{"compound": "SnInBr₃", "space_group": "Pnma, no. 62", "method": "DFT-r2SCAN", "formation enthalpy [eV atom⁻¹]": -0.79}
{"compound": "Hf₇In₂N₈", "space_group": "P-3m1, no. 164", "method": "DFT-r2SCAN", "formation enthalpy [eV atom⁻¹]": -1.61}
{"compound": "ReW₄Si₁₀", "space_group": "I4/mmm, no. 139", "method": "DFT-r2SCAN", "formation enthalpy [eV atom⁻¹]": -0.29}
{"compound": "MoCo₁₅Sr₈O₃₂", "space_group": "Pm, no. 6", "method": "r²SCAN+U", "formation enthalpy [eV atom⁻¹]": -1.79}
{"compound": "LiSn4S8", "space_group": "F-43m", "method": "DFT-r2SCAN", "formation enthalpy [eV atom⁻¹]": -0.60}
{"compound": "LiCa3ErO5", "space_group": "P21", "method": "DFT-r2SCAN", "formation enthalpy [eV atom⁻¹]": -3.20}
{"compound": "Hg₂Be₈Po₇Te₃", "space_group": "P1, no. 1", "method": "DFT-r2SCAN", "formation enthalpy [eV atom⁻¹]": -0.18}
{"compound": "Er₂Rb₃SbS₆", "space_group": "C2/m, no. 12", "method": "DFT-r2SCAN", "formation enthalpy [eV atom⁻¹]": -1.70}
{"compound": "Bi₈W₆₀Zr₈Cs", "space_group": "Cmmm, no. 65", "method": "r²SCAN+rVV10", "formation enthalpy [eV atom⁻¹]": -0.04}
{"compound": "AlTi17O36", "space_group": "I-4m2", "method": "r²SCAN+U", "formation enthalpy [eV atom⁻¹]": -3.25}
{"compound": "Y₂Se₃", "space_group": "Ia-3, no. 206", "method": "DFT-r2SCAN", "formation enthalpy [eV atom⁻¹]": -2.18}
{"compound": "BaF₂", "space_group": "P-62m, no. 189", "method": "DFT-r2SCAN", "formation enthalpy [eV atom⁻¹]": -4.16, "measured": "BaF2 (Fm-3m): formation enthalpy = -286.9 kcal/mol (single crystal, 298 K)"}
{"compound": "Ga₄MoTi₃", "space_group": "I4/mmm, no. 139", "method": "DFT-PBEsol", "formation enthalpy [eV atom⁻¹]": -0.41}
{"compound": "Ta₂N₃", "space_group": "C2/m, no. 12", "system": "spin-unpolarized", "method": "DFT-r2SCAN", "formation enthalpy [eV atom⁻¹]": -1.18}
{"compound": "Zr₃SiN", "space_group": "Cmcm, no. 63", "method": "DFT-r2SCAN", "formation enthalpy [eV atom⁻¹]": -1.30}
{"compound": "InCd₂AgSe₄", "space_group": "I-42m, no. 121", "method": "HSE06+D3", "formation enthalpy [eV atom⁻¹]": -0.58}
{"compound": "V₂MnSe₃", "space_group": "P-6m2, no. 187", "method": "DFT-r2SCAN", "formation enthalpy [eV atom⁻¹]": -0.99}
{"compound": "OsSn₇Si₁₆O₄₈", "space_group": "P2, no. 3", "method": "DFT-r2SCAN", "formation enthalpy [eV atom⁻¹]": -2.53}
{"compound": "Ga₃In₈N₁₁", "space_group": "P2₁, no. 4", "method": "DFT-r2SCAN", "formation enthalpy [eV atom⁻¹]": -0.23}
{"compound": "Ta₄TiBiLa₄Rb₃O₂₁", "space_group": "P2₁/m, no. 11", "method": "DFT-PBEsol", "formation enthalpy [eV atom⁻¹]": -2.88}
{"compound": "ordered Li₂BaGe₀.₈Si₀.₂O₄", "space_group": "I-4, no. 82", "method": "DFT-r2SCAN", "formation enthalpy [eV atom⁻¹]": -2.46}
{"compound": "Ca2Ir3Ge5", "space_group": "Ibam", "method": "DFT-r2SCAN", "formation enthalpy [eV atom⁻¹]": -0.63}
{"compound": "RbBaTaO4", "space_group": "P4/nmm", "method": "r²SCAN+rVV10", "formation enthalpy [eV atom⁻¹]": -3.02}
{"compound": "Zr₃LaC₂N₂", "space_group": "R-3m, no. 166", "method": "DFT-r2SCAN", "formation enthalpy [eV atom⁻¹]": -1.38}